Computed values

Compound	Case	Method	Remark	Result
Ti–Tc pair (neutral atoms, isolated)	lowest-energy state found, with respect to the isolated atoms	scalar-relativistic r2SCAN	not checked against measurements; r2SCAN's free Ti atom has a configuration that isn't the lowest in CCSD(T); r2SCAN's free Tc atom has a configuration that isn't the lowest in CCSD(T)	interaction potential at an internuclear distance of 1.5 Å 0.489 eV; interaction potential at an internuclear distance of 1.6 Å -2.142 eV; interaction potential at an internuclear distance of 1.8 Å -3.668 eV
He–Rh pair (neutral atoms, isolated)	lowest-energy state found, with respect to the isolated atoms	scalar-relativistic LDA	not checked against measurements	interaction potential at an internuclear distance of 2.2 Å -0.192 eV; interaction potential at an internuclear distance of 2.4 Å -0.112 eV; interaction potential at an internuclear distance of 2.6 Å -0.082 eV; interaction potential at an internuclear distance of 2.8 Å -0.058 eV